Simulation summary

Q: What does transition-state theory on rev-vdW-DF2//r²SCAN+rVV10 (no better than guessing on published processes) give for the initial uptake of MoCl5 with no inhibitor on bare Mo(110) versus amorphous SiO2 with 4.1 OH per nm² (precursor at 10 Pa) (remark: this method missed its lab check on sticking probabilities; first steps on ideal surfaces, not a film's selectivity; one patch of a glass that a learned potential made; the slab has a lower form; this approach missed its lab check on selectivity; uptake on Mo(110) may be too high; uptake on SiO2 may be too low)?
A: The log10[uptake rate on Mo(110) / uptake rate on SiO2] at 250 °C is 2.0, the log10[uptake rate on Mo(110) / uptake rate on SiO2] at 400 °C is 2.5 and the log10[uptake rate on Mo(110) / uptake rate on SiO2] at 550 °C is 2.8.